Computed values

Formula; Space group; Method; Resistivity × MFP, worst axis [×10⁻¹⁶ Ω m²]
LaPd4Al8; I4/mmm, no. 139; r2SCAN; 18.9